| crystal | space group | case | functional | result |
|---|---|---|---|---|
| orthorhombic Ti4SiC2S | Amm2, orthorhombic | - | r²SCAN | lattice constant a 12.01 Å; length of lattice vector b 3.126 Å; unit cell dimension c 5.423 Å; mass per unit volume 4.497 g cm⁻³; nearest-neighbor distance averaged over all atoms 2.251 Å; mean bond length at the Si site for 6-fold coordination 2.697 Å |
| orthorhombic Te2SeO7 | Pmn2_1, orthorhombic | 2D form, 1 layer | MS-B86bl | E_vac − E_CBM 4.7 eV |
| (010)-oriented monoclinic CdPbOCl2 surface | P2_1/c, monoclinic | 12.1 Å film | r²SCAN | calculated lowest direct band-gap energy E_dir 3.846 eV |
| (010)-oriented orthorhombic SnAuCa4N2 surface | Amm2, orthorhombic | 8.7 Å film | HSE | calculated band gap Eg 0.0 eV |
| stannite CdCu2GeSe4 | - | - | r2SCAN0 | calculated energy separation between the highest filled and lowest empty states 1.639 eV |
| RuV2 | - | (0001) surface slab, about 13 Å thick ({111} on the underlying cubic axes), with Ta for the outermost V | HSE | calculated band gap Eg 0.0 eV |
| tetragonal PtFeNb14 | P4/mmm, tetragonal | neutral niobium vacancy (site 2 of 5), 32-atom cell | GGA-PBEsol | DOS near EF (about ±0.4 eV) 0.932 states/eV per atom; spin polarisation near the Fermi level 1.78 %; total spin moment ms of the cell 1.181 Bohr magnetons; max. atomic spin moment ms 0.855 Bohr magnetons |
| Y3Zn2Al3 | Cmcm | (010) surface, 10.5 Å film | r2SCAN+D3(BJ)-ATM | work function 3.3 eV |